[r²SCAN] orthorhombic Ni3CuGe2 [Imma]: electronic DOS at the Fermi energy = 0.45 per eV per atom
[r²SCAN] UScTc2 [P4/mmm]: electronic DOS at the Fermi energy = 0.82 per eV per atom
[r²SCAN] BaCu9Si4 [I4/mcm]: electronic DOS at the Fermi energy = 0.16 per eV per atom
[r²SCAN] tetragonal ScZrRuGa [P4mm]: electronic DOS at the Fermi energy = 0.32 per eV per atom
[r²SCAN+rVV10] La5AuTe4 [I4/m]: electronic DOS at the Fermi energy = 0.41 per eV per atom
[r²SCAN] Pt6Cu3Al [P21/m]: electronic DOS at the Fermi energy = 0.59 per eV per atom
[r²SCAN] tetragonal Sr2PdAl7 [P-4m2]: electronic DOS at the Fermi energy = 0.35 per eV per atom
[r²SCAN] FeNi [P-6m2]: electronic DOS at the Fermi energy = 0.65 per eV per atom
[r²SCAN+rVV10] monoclinic Rb7Mn12Sb12 [C2/m]: electronic DOS at the Fermi energy = 0.059 per eV per atom
[r²SCAN+U+rVV10] monoclinic FrV2Cl8 [C2/m]: electronic DOS at the Fermi energy = 0.64 per eV per atom
[r²SCAN] tetragonal SrNi2Sn2 [P4/nmm]: electronic DOS at the Fermi energy = 0.57 per eV per atom
[r²SCAN] orthorhombic Mg8PtIn2 [Immm]: electronic DOS at the Fermi energy = 0.33 per eV per atom
[r²SCAN] orthorhombic Ce2Pt9Al16 [Immm]: electronic DOS at the Fermi energy = 0.35 per eV per atom
[r²SCAN] tetragonal Y2HfInN [P4/mmm]: electronic DOS at the Fermi energy = 0.54 per eV per atom
[r²SCAN] tetragonal VNi4Pt4 [I4/mmm]: electronic DOS at the Fermi energy = 0.72 per eV per atom
[r²SCAN] monoclinic Sc2AgGa2 [C2/m]: electronic DOS at the Fermi energy = 0.51 per eV per atom